BiInNa2I6 (R3, #146), +1% biaxial strain in the (0001) plane | DFT-HSE06 | volume: 43.1 Å³/atom
Ni2Co (P-3m1, #164) | DFT-PBEsol | volume: 10.4 Å³/atom
In2NaAgTe4 (I-4, #82) | DFT-r2SCAN | volume: 36.1 Å³/atom
Sn2Pb3MgS6 (P3m1, #156) | DFT-HSE06 | volume: 24.3 Å³/atom